Simulation summary

Q: What does PBE0-D3(BJ)//ωB97X-D3(BJ) give for the gas-phase dissociative electron attachment e⁻ + MgMe2 → MgMe⁻ + CH3 (remark: not checked against measurements)?
A: The thermochemical threshold energy at 0 K is 1.75 eV.